DFT results

[DD-r²SCAN] cubic C (space group Fd-3m), H–vacancy defect pair (H_i–Vac_C), net spin 0 μB at charge +1 and 1 μB at charge 0 (remark: may be a broken-symmetry spin state): mass-weighted atomic displacement between the relaxed +1 and 0 charge states = 0.32 amu^½ Å, ΔR_max between charge states +1 and 0 = 0.05 Å
[HSE06] cassiterite (SnO2), N-for-O substitution (NO), net spin 1 μB at charge +4 and 2 μB at charge +3, in a metastable form at charge +3 (remark: it has rearranged away from the named sites; the same atoms are lower as another defect; one charge is never the lowest (negative U)): mass-weighted atomic displacement between the relaxed +4 and +3 charge states = 2.72 amu^½ Å, ΔR_max between charge states +4 and +3 = 0.15 Å
[HSE06] extra carbon atom in an interstitial position near the SiO2/SiC(1-100) boundary (4H polytype), 1.0 Å into the amorphous SiO2 from interface 2, bonded to 1 C + 3 Si at charge +2, bonded to 1 C + 2 Si at charge -2 (remark: one site in one model; includes a wider rearrangement of the stack; the defect moves or rebonds away from this site; not converged with the cell's size; its depth differs with its charge; this method missed its lab check; includes rebonding): ΔQ between the relaxed geometries of charge states +2 and 0 = 14.9 amu^½ Å
[HISS] low quartz (SiO2), Ge–B defect pair (GeSi–BSi), net spin 1 μB at charge -2 and 0 μB at charge -3, in a metastable form at charge -2 (remark: it has rearranged away from the named sites; one charge is never the lowest (negative U); the pair isn't bound at some charges; an unsure charge correction): mass-weighted atomic displacement between the relaxed -2 and -3 charge states = 2.74 amu^½ Å, ΔR_max between charge states -2 and -3 = 0.27 Å
[HISS] monoclinic InGaZnO4 (space group P2/m), vacancy–Si defect pair (VGa–SiGa), with its cations ordered, net spin 1 μB at charge +1 and 0 μB at charge 0 (remark: one charge is never the lowest (negative U)): mass-weighted atomic displacement between the relaxed +1 and 0 charge states = 3.35 amu^½ Å, ΔR_max between charge states +1 and 0 = 0.23 Å
[HSE06] cubic GaAs, vacancy–Ga defect pair (VAs–GaAs), net spin 1 μB at charge 0 and 0 μB at charge -1, in a metastable form at charge -1: mass-weighted atomic displacement between the relaxed 0 and -1 charge states = 3.21 amu^½ Å, ΔR_max between charge states 0 and -1 = 0.16 Å
[r²SCAN] w-AlN, vacancy–Hf defect pair (VN–HfAl), net spin 0 μB at charge +2 and 1 μB at charge +1 (remark: the pair isn't bound at some charges): mass-weighted atomic displacement between the relaxed +2 and +1 charge states = 1.52 amu^½ Å, ΔR_max between charge states +2 and +1 = 0.13 Å
[r²SCAN] rhombohedral LaAlO3 (space group R-3c), Fe-for-Al substitution (FeAl), net spin 5 μB at charge 0 and 4 μB at charge -1: mass-weighted atomic displacement between the relaxed 0 and -1 charge states = 2.02 amu^½ Å, ΔR_max between charge states 0 and -1 = 0.08 Å
[HISS] wurtzite GaN (space group P63mc), As on N's site next to a vacancy of N, net spin 0 μB at charge +3 and 1 μB at charge +2, in a metastable form at charge +2 (remark: one charge is never the lowest (negative U)): mass-weighted atomic displacement between the relaxed +3 and +2 charge states = 4.09 amu^½ Å, ΔR_max between charge states +3 and +2 = 0.29 Å
[HISS] zircon-type HfSiO4, Ti-for-Hf substitution (TiHf), net spin 1 μB at charge +1 and 0 μB at charge 0: mass-weighted atomic displacement between the relaxed +1 and 0 charge states = 3.46 amu^½ Å, ΔR_max between charge states +1 and 0 = 0.37 Å
[DD-r²SCAN] beta-Si3N4 (space group P63/m), Ge on Si's site next to interstitial H, net spin 0 μB at charge +1 and 1 μB at charge 0 (remark: it has rearranged away from the named sites; one charge is never the lowest (negative U)): mass-weighted atomic displacement between the relaxed +1 and 0 charge states = 11.34 amu^½ Å, ΔR_max between charge states +1 and 0 = 1.42 Å
[r²SCAN] diamond cubic Si, In–Ga defect pair (InSi–GaSi), net spin 0 μB at charge 0 and 1 μB at charge -1: mass-weighted atomic displacement between the relaxed 0 and -1 charge states = 1.87 amu^½ Å, ΔR_max between charge states 0 and -1 = 0.12 Å
[DD-r²SCAN] rutile GeO2, Ni-for-Ge substitution (NiGe), net spin 0 μB at charge 0 and 1 μB at charge -1: mass-weighted atomic displacement between the relaxed 0 and -1 charge states = 1.25 amu^½ Å, ΔR_max between charge states 0 and -1 = 0.13 Å
[DD-r²SCAN] cubic GaP, Pd-for-Ga substitution (PdGa), net spin 2 μB at charge +1 and 3 μB at charge 0 (remark: the spin is unsure): mass-weighted atomic displacement between the relaxed +1 and 0 charge states = 1.34 amu^½ Å, ΔR_max between charge states +1 and 0 = 0.07 Å
[HISS] hexagonal La2O3 (space group P-3m1), C on La's site, net spin 0 μB at charge +1 and 1 μB at charge 0 (remark: one charge is never the lowest (negative U)): mass-weighted atomic displacement between the relaxed +1 and 0 charge states = 3.40 amu^½ Å, ΔR_max between charge states +1 and 0 = 0.19 Å
[HSE06] O vacancy near the amorphous SiO2/β-Ga2O3(-201) interface, 1.0 Å into the β-Ga2O3 from interface 1, at a site bonded to 3 Ga + 1 Si (remark: one site in one model; not converged with the cell's size; this method missed its lab check; includes rebonding): ΔQ between the relaxed geometries of charge states +2 and 0 = 12.0 amu^½ Å